{"compound": "CoNb3Se6", "space_group": "No. 182", "method": "r2SCAN, with independent particles", "extinction coefficient k of the film at 365 nm": 1.67, "film n at 365 nm": 3.02}
{"compound": "UCo2Ge2", "space_group": "No. 139", "method": "r2SCAN, with independent particles", "extinction coefficient k of the film at 365 nm": 1.64, "film n at 365 nm": 2.63}